First-principles data

Crystal  Symmetry  Theory  Theoretical band-gap energy [eV]
V₄AlB₅  Amm2  LDA (VWN)  0.0